* gaseous NbF5(NCMe)⁻, doublet, in loosely held pieces, anion of: (acetonitrile)pentafluoroniobium: ωB97X-D3(BJ) Hirshfeld charge on the Nb atom 0.82 e, least positive Hirshfeld charge on one F atom -0.39 e, most positive Hirshfeld charge on one F atom -0.31 e, Hirshfeld spin population on the Nb atom 0.83, lowest Hirshfeld spin population on one F atom 0.00, highest Hirshfeld spin population on one F atom 0.06